Simulation summary

formula, space group, system, functional, remark, result
VBiO3, Pm-3m, -, SCAN, not the ground state, average DOS within approximately ±0.2 eV of the Fermi level 0.721 states/eV per atom; DOS spin polarization near EF 77.83 %; maximum local spin moment 1.579 μB
FeRh2Al3, P4/mmm, -, DFT-PBEsol, "doubtful: the average over energy may be far from the value at the Fermi level itself, and can even change the other way", average DOS within approximately ±0.2 eV of the Fermi level 0.561 states/eV per atom
VFeCoGa, F-43m, under uniaxial strain of +1.6% in the [001] direction, DFT-PBEsol, -, average DOS within approximately ±0.2 eV of the Fermi level 0.816 states/eV per atom; average Fermi velocity 1.460 10⁵ m/s; DOS spin polarization near EF 78.18 %; maximum local spin moment 0.539 μB; MAE per atom (> 0 for easy axis) 0.006 meV/atom; magnetocrystalline anisotropy energy density (positive for an easy axis) 0.084 MJ/m³
UAuCu4, F-43m, -, PBEsol+U, not the ground state, average DOS within approximately ±0.2 eV of the Fermi level 2.988 states/eV per atom
Sc2Te, P-3m1, -, vdW-DF3-opt1, -, average DOS within approximately ±0.2 eV of the Fermi level 1.117 states/eV per atom
BaCu4As2, R-3m, "biaxially strained by +1.6% in the (0001) plane, cell otherwise fixed", DFT-r2SCAN, -, average DOS within approximately ±0.2 eV of the Fermi level 0.190 states/eV per atom; average in-plane stress (tensile positive) 3.195 GPa
ZrVMoN3, I4mm, lattice fixed to that of ZrTiMoN3, DFT-r2SCAN, "doubtful: the cells may be in different spin or electronic states, so their differences needn't come from the stated change", average DOS within approximately ±0.2 eV of the Fermi level 0.446 states/eV per atom
Pd5SnAs2, Immm, lattice fixed to that of Ni5SnAs2, r2SCAN+rVV10, -, average DOS within approximately ±0.2 eV of the Fermi level 0.354 states/eV per atom
BaSrRu2O6, P3m1, -, MS-B86bl, -, average DOS within approximately ±0.2 eV of the Fermi level 0.689 states/eV per atom
WNbV2C3, R3m, -, DFT-HSE06, -, average DOS within approximately ±0.2 eV of the Fermi level 0.391 states/eV per atom
Ni4Cu2InGa, I4/mmm, -, rev-vdW-DF2, -, average DOS within approximately ±0.2 eV of the Fermi level 0.328 states/eV per atom
Ni7Ge, Pmm2, -, MS1, -, average DOS within approximately ±0.2 eV of the Fermi level 0.782 states/eV per atom; DOS spin polarization near EF -50.69 %; maximum local spin moment 0.803 μB
TaNbCo3Al3, P4mm, "biaxial ε∥ = +1%, (001) plane", DFT (LDA), -, average DOS within approximately ±0.2 eV of the Fermi level 0.832 states/eV per atom
TaNbSn4, I422, "biaxial ε∥ = +3%, (110) plane", DFT-HSE06, -, average DOS within approximately ±0.2 eV of the Fermi level 0.476 states/eV per atom; E_strained − E_unstrained 25.95 meV/atom; average in-plane stress (tensile positive) 5.919 GPa
AuGeSb, F-43m, -, DFT-HSE06, -, average DOS within approximately ±0.2 eV of the Fermi level 0.188 states/eV per atom; average Fermi velocity 9.284 10⁵ m/s
Hf3S4SeTe, P3m1, "biaxial ε∥ = +0.8%, (0001) plane", HSE06+D3(BJ), -, average DOS within approximately ±0.2 eV of the Fermi level 0.144 states/eV per atom